Computed values

AlInGaTe3 (space group C2/m) by DFT (LDA) (remark: doubtful: the cell and its end members may not have kept one structure) => energy of mixing from In2GaTe3 and Al2GaTe3 in the C2/m structure 4.844 meV/atom